Calculated properties

Within PET-OMAD-S (machine-learned potential), ScAuPd (space group P4/mmm, #123) is found to have an enthalpy of formation of -0.85 eV per atom.